Computed values

amorphous InGaZnO4 with 6.9 OH groups/nm², surface O atom (bonded to H and Zn, and to Si of the adsorbate; donating an H bond to O; 0.8 Å below the adsorbate-free surface's top heavy atom; one of 2 alike) beside intact adsorbed Si2Cl6, adsorption density 0.86 nm⁻² by HSE06 ΔSCF on r2SCAN+rVV10 geometries (remark: its lab check passed, but had no case like this; one small patch, and a learned potential made the glass; the surface is metastable, as it has a lower form; at best metastable, as a reacted form is lower; a bond of the surface opens) -> EB(O 1s) (adsorbate-free surface E_vac = 0, calibrated to one experimental line) 536.93 eV, O 1s binding energy shift relative to the substrate peak 2.39 eV